DFT results

CaPtGe in Pnma (geometry optimized at the r²SCAN level, axis convention b < a < c) was studied in LAK + Boltzmann transport with a constant mean free path (remark: the same calculation in r2SCAN missed its lab check; a component's sign depends on the scattering that is assumed), where its ordinary R$_H$ (B ∥ a, B → 0, 295 K) equals 4.44 ×10⁻¹⁰ m³/C, its ordinary Hall coefficient R$_0$ at 295 K in a weak field parallel to b (negative for electron-like carriers) equals -0.102 ×10⁻¹⁰ m³/C, its ordinary weak-field Hall coefficient at 295 K with the field along the c axis (negative for electron-like carriers) equals -2.74 ×10⁻¹⁰ m³/C and its orientation-averaged normal Hall coefficient at 295 K (low field, negative for n-type conduction) equals 0.533 ×10⁻¹⁰ m³/C.